First-principles data

tetragonal AlGaZnSe4 (I-4, no. 82) was studied in HSE06 hybrid DFT, where its computed direct band gap equals 2.75 eV, its computed E_g^SOC equals 2.60 eV and its computed lowest direct bandgap including spin-orbit interaction equals 2.60 eV.
Sr3SbO6 (R-3) was studied in HSE06 hybrid DFT, where its computed direct band gap equals 0.66 eV.
Within HSE06 hybrid DFT, triclinic RhRbAs2O7 (P-1, no. 2) is found to have a computed direct band gap of 3.38 eV and a computed E_g^SOC of 3.34 eV.
InGaI2 (R-3m) was studied in HSE06 hybrid DFT, where its computed direct band gap equals 1.63 eV, its computed E_g^SOC equals 1.51 eV and its computed lowest direct bandgap including spin-orbit interaction equals 1.57 eV.